Calculated properties

Q: What does r²SCAN give for HfNbFe4Sn2 in P4/mmm?
A: The V/N is 15 Å^3/atom.

Q: What does r2SCAN+rVV10 give for RuVO₅ in C2/c, #15?
A: The ρ_calc is 4.00 g cm⁻³, the formation energy ΔEcp relative to the most competing phases is 57 meV per atom and the crystal binding energy relative to isolated atoms is 5.43 eV atom⁻¹.

Task: estimate the r²SCAN result for Sc₂MoN in P2₁/m, #11.
Answer: ρ_calc 5.19 g cm⁻³, formation energy ΔEcp relative to the most competing phases 249 meV per atom, crystal binding energy relative to isolated atoms 5.47 eV atom⁻¹ and electronic DOS g(EF) 0.39 per eV per atom

Q: What does HSE06 give for KTlBr₄ in Pnna, #52?
A: The computed smallest direct band-gap energy Eg,dir is 3.13 eV, the ρ_calc is 3.98 g cm⁻³ and the formation energy ΔEcp relative to the most competing phases is -46 meV per atom.

Q: What does r²SCAN give for the (211) surface of Ca₄MgPtSi₂ in I4/mcm, #140?
A: The E_surf is 0.8 J/m^2.

Task: estimate the r²SCAN result for the (101) surface of Mn2CuAl3 in C2/m.
Answer: workfunction 4.5 eV

Q: What does GW (G0W0@r2SCAN) give for Na10CaIn8TiS20 in P2?
A: The computed E_gap is 2.6 eV.

Task: estimate the r2SCAN+DMFT at 600 K with a fixed double counting result for Sc₃CrC₄ in P6₃/mmc, #194 (double counting: fixed, bands: r2scan, kelvin: 600).
Answer: magnetic-ion contribution to the states at the poorer edge of the DMFT gap (0 if there is no gap or a wide band sets it) 0.00 %

Q: What does r²SCAN give for Ti₅Nb₂Mn₉Zn₂ in P1, #1?
A: The compression modulus is 81 GPa.

Task: estimate the r²SCAN result for Ta6GeBi in P4/nmm.
Answer: ρ_calc 14.63 g cm⁻³, formation energy ΔEcp relative to the most competing phases 64 meV per atom, crystal binding energy relative to isolated atoms 6.84 eV atom⁻¹ and electronic DOS g(EF) 0.48 per eV per atom

Task: estimate the r²SCAN result for BaAlSn₃ in R3̄m, #166.
Answer: V/N 33 Å^3/atom

Task: estimate the r²SCAN result for Gd₂TaO₅ in P4₂/m, #84.
Answer: V/N 14 Å^3/atom

Q: What does PBEsol+DMFT at 600 K with a fixed double counting, paramagnetic give for Cr₂Al in P3̄m1, #164 (double counting: fixed, kelvin: 600)?
A: The gap in the paramagnetic DMFT spectral function is 0.0 eV, the mass renormalisation factor within DMFT is 1.40, the DMFT electronic specific heat coefficient per formula unit is 9.3 mJ/(mol K²), the largest long-lived local moment along one axis in paramagnetic DMFT is 0.30 μB and the largest unscreened (instantaneous) local moment along one axis within DMFT is 2.07 μB.

Q: What does r²SCAN give for TaMn in Pm3̄m, #221?
A: The modulus of rigidity (G) is 129 GPa and the Young's modulus E is 332 GPa.

Q: What does r²SCAN give for CaCuMgVSe₄ in R3m, #160?
A: The ρ_calc is 4.83 g cm⁻³, the formation energy ΔEcp relative to the most competing phases is 112 meV per atom, the crystal binding energy relative to isolated atoms is 4.02 eV atom⁻¹ and the electronic DOS g(EF) is 0.40 per eV per atom.

Q: What does r²SCAN give for FeAl₂Ge in Pmma, #51?
A: The V/N is 15 Å^3/atom.

Q: What does HSEsol give for CsPaSe₃ in Cmcm, #63?
A: The net magnetization is 0.0 Bohr magnetons per atom.

Q: What does r2SCAN+U give for TiNb₂O₅ in P1̄, #2?
A: The ΔEf is -2.9 eV atom⁻¹.

Q: What does PBEsol give for CaMnN2 in P21/c (remark: the magnetic order is undecided)?
A: The net magnetization is 0.0 Bohr magnetons per atom.

Q: What does r²SCAN give for Li₄Mg₃HgHf₂O₁₀ in C2, #5?
A: The ρ_calc is 6.55 g cm⁻³, the formation energy ΔEcp relative to the most competing phases is 69 meV per atom and the crystal binding energy relative to isolated atoms is 5.32 eV atom⁻¹.

Q: What does r2SCAN+rVV10 give for Ge₂S₃F₂ in P2₁/c, #14?
A: The ΔEf is -1.2 eV atom⁻¹.

Task: estimate the r²SCAN result for Ba3IrO6 in I4/m.
Answer: V/N 16 Å^3/atom

Task: estimate the r²SCAN result for BeCN2 in Pna21.
Answer: V/N 6 Å^3/atom

Task: estimate the r²SCAN result for the (201) surface of LaGaTcO₅ in Pbam, #55.
Answer: E_surf 1.2 J/m^2

Q: What does r2SCAN+rVV10 give for AlNbIrTe₅ in P6₃mc, #186?
A: The V/N is 28 Å^3/atom.

Q: What does r²SCAN give for GdSc3O6 in P212121?
A: The V/N is 12 Å^3/atom.

Q: What does r2SCAN+rVV10 give for the (102) surface of HgGeSb₂ in I4̄2d, #122?
A: The E_surf is 0.5 J/m^2.

Q: What does r²SCAN give for the (211) surface of B2 VRu in Pm3̄m, #221?
A: The workfunction is 4.2 eV.

Q: What does r²SCAN give for Cd₃BeCr₈S₁₆ in P6₃mc, #186?
A: The ρ_calc is 4.04 g cm⁻³, the formation energy ΔEcp relative to the most competing phases is 16 meV per atom and the crystal binding energy relative to isolated atoms is 3.96 eV atom⁻¹.

Task: estimate the DD-RSH-CAM with spin-orbit coupling result for barium zirconium selenide (BaZrSe₃) in Pnma, #62.
Answer: computed E_gap 1.3 eV

Q: What does r2SCAN+rVV10 give for ZrNbFe2Co2AlSn in P-4m2?
A: The net magnetization is 0.0 Bohr magnetons per atom.

Task: estimate the r²SCAN result for Cr3Fe3Si2P in P-62m.
Answer: largest atomic magnetic moment 2.72 μB, magnetisation μ0M 0.00 T and unsigned degree of spin polarisation at EF 0.00 %